With r²SCAN, we obtain for an added Ag atom in CoSi2 (space group Fm-3m) (having taken the site of one Co, which it pushed off) (remark: not checked against measurements) a formation energy relative to that of Ag's most stable site (extreme Co-rich limit, where a native defect costs no energy) of 0.13 eV, a formation energy relative to that of Ag's most stable site (extreme Si-rich limit, where a native defect costs no energy) of 1.07 eV and a formation energy relative to that of Ag's most stable site (chemical potentials midway between their two extremes) of 0.60 eV.